Formula	Space group	System	Theory	Remark	Vacuum work function [eV]	experiment
Te	-	film, in (0001) orientation,, about 12 Å thick, with sulfur in place of the outermost tellurium	PW91	doubtful	6.2	-
MoRu	P-6m2	(11-20) surface, 4.1 Å film	DFT (PBEsol)	-	4.2	-
NiAs-type CrSb(101̄0) surface	P6₃/mmc, no. 194	7.0 Å thick layer	DFT (PBE)	-	4.8	-
CaF2-type CoSi₂(111) surface	-	6.1 Å thick layer	DFT (PBEsol)	-	5.2	CoSi2 (Fm-3m): work function 4.4 eV
Sc-Nb-Ga compound ScNbGa₂	-	film, in (110) orientation,, about 8 Å thick, with titanium in place of the outermost niobium	optB88-vdW	-	3.9	-
monoclinic Ti₃MoSi₂C₆(100) surface	C2, no. 5	14.5 Å thick layer	r2SCAN+D3(BJ)-ATM	-	3.8	-
orthorhombic WMo₂Si₆ (tungsten molybdenum silicide)	C222, no. 21	(001) facet, 6.6 Å thick layer	DFT (PBE)	-	4.2	-
trigonal W-Co-Al compound WCoAl(0001) surface	P3₁12, no. 151	4.3 Å thick layer	DFT (PBE)	-	4.5	-